Computed values

With r2SCAN, we obtain for Cu3AsS4 (P-43m) a density of states within about 0.4 eV of the Fermi energy of 0.335 states/eV per atom.

Calculations on PdHf4 (I4/mmm) with vdW-DF-C09 yield a density of states within about 0.4 eV of the Fermi energy of 1.019 states/eV per atom.

Calculations on La2MgCN (Cmmm) (periodic 1/1 multilayer) with rMGGAC yield a density of states within about 0.4 eV of the Fermi energy of 0.425 states/eV per atom.

Calculations on CuAg (R-3m) with mBEEF yield a density of states within about 0.4 eV of the Fermi energy of 0.276 states/eV per atom.

Calculations on NiNb (P4/mmm) with SG4 yield a density of states within about 0.4 eV of the Fermi energy of 0.913 states/eV per atom.

Calculations on Sc4ZrTiO2 (P-6m2) (1 + 1 superlattice) with PBEsol yield a density of states within about 0.4 eV of the Fermi energy of 0.912 states/eV per atom.

With r2SCAN, we obtain for Co2Ir4MoTa (C2) (periodic 2/2 multilayer) a density of states within about 0.4 eV of the Fermi energy of 0.650 states/eV per atom.

With r2SCAN, we obtain for CuCo5 (P-6m2) a density of states within about 0.4 eV of the Fermi energy of 0.747 states/eV per atom, a spin polarization near the Fermi level of -64.95 % and a maximum atom-resolved spin moment of 1.897 μB.

With OFR2, we obtain for GaScY2C (P4/mmm) a density of states within about 0.4 eV of the Fermi energy of 0.328 states/eV per atom.

Calculations on In2Ag (P6_3/mmc) with SOGGA yield a density of states within about 0.4 eV of the Fermi energy of 0.354 states/eV per atom.

With r2SCAN+SOC, we obtain for La2Y2GePTe2 (Cmm2) (2 + 2 superlattice) a density of states within about 0.4 eV of the Fermi energy of 0.290 states/eV per atom.

With WC, we obtain for Cu2MgSr (P4/mmm) a density of states within about 0.4 eV of the Fermi energy of 0.450 states/eV per atom.

Calculations on WCo4Pt (F-43m) with HSE06 yield a density of states within about 0.4 eV of the Fermi energy of 0.569 states/eV per atom, a spin polarization near the Fermi level of -51.57 % and a maximum atom-resolved spin moment of 2.038 μB.

With MS-PBEl, we obtain for ordered ZrTe0.5Se0.5 (Pmc2_1) a density of states within about 0.4 eV of the Fermi energy of 0.420 states/eV per atom.

With r2SCAN, we obtain for MoTaC2 (P-6m2) (periodic 4/4 multilayer) a density of states within about 0.4 eV of the Fermi energy of 0.474 states/eV per atom.

Calculations on ordered Hf0.5Zr0.5AgSn2 (P4mm) with PBEsol yield a density of states within about 0.4 eV of the Fermi energy of 0.423 states/eV per atom.